Simulation summary

Formula & Case & Method & Remark & Result \\
\hline
amorphous SiO$_{2}$ with a surface OH density of 4.1 nm⁻² & band of the bend of OH bonded to Si (mixed with the Si-O stretch of OH bonded to Si; motion of the slab's own bonds; the 3rd highest in wavenumber of 3 such; one mode per cell) at the reacting site after the step O-H* + SiH3(NiPr2) → O-SiH3* + HNiPr2, 1.5 nm² surface cell & PBEsol & not checked against measurements; one small patch, and a learned potential made the glass; the product may have lower forms; rough, from few k-points & IR intensity per cell summed over both in-plane directions 360 km/mol \\
(0001) surface of β-Si$_{3}$N$_{4}$ bearing 6.0 NH$_{2}$ and 6.0 NH per square nanometer & band of the antisymmetric C-H stretch of CH3 bonded to N (mixed with the antisymmetric C-H stretch of CH3 bonded to C; the higher in wavenumber of 2 such; 2 modes per cell) at the reacting site after the step N-H* + Mo(NtBu)2(NMe2)2 → N-Mo(NtBu)2(NMe2)* + HNMe2, 1.5 nm² surface cell & PBEsol & not checked against measurements; the product may have lower forms & integrated IR absorption intensity per cell, polarised along the surface normal 1.0 km/mol \\
otherwise H-passivated Si(001)-(2×1) surface & band of the bend of SiH bonded to three Si (2 modes per cell) at the reacting site after the step H2O(g) → OH* + H* (at the two atoms of one dimer (bare Si and bare Ge)), 2.4 nm² surface cell & r²SCAN+rVV10 & not checked against measurements; the product may have lower forms & integrated IR absorption intensity per cell, polarised along the surface normal 0.1 km/mol \\